Computed values

amorphous In-Zn oxide (In:Zn = 1:5), O atom (bonded to 1 In and 3 Zn at 1.89 to 2.16 Å), defect-free, quenched sample 4; r²SCAN (remark: such values missed their lab check; a learned potential made the glass); ¹⁷O C_Q 2.24 MHz; EFG asymmetry parameter η 0.42
amorphous In-Ga-Zn-O (In:Ga:Zn = 1:4:1), O atom (of a hydroxyl; neighbours Zn at 2.09 Å (which has 4 O), In at 2.13 Å (5 O), Zn at 2.22 Å (5 O); H at 1.041 Å; 1.04 Å from the defect) at interstitial H (charge -1; as a hydroxyl; nearest metals Zn at 2.4 Å, Ga at 2.5 Å, In at 2.6 Å, Zn at 2.7 Å and Zn at 2.7 Å); HSE06 on r²SCAN geometries (remark: such values missed their lab check; a learned potential made the glass; it may ionize in a larger cell; metals trap two of the electrons, and in HSE06 such forms are almost never as stable as charge +1); ¹⁷O C_Q -2.18 MHz; EFG asymmetry parameter η 0.10